Calculated properties

r2SCAN with the RPA's correction gives a neutral vacancy on the aluminum sublattice in Os3AlSi2 (P4/mmm) a formation energy of a neutral Al vacancy including the random phase approximation correction of 3.86 eV. DFT (r2SCAN) predicts that TcAs4 (P-1) has a V/N of 19 Å³ per atom.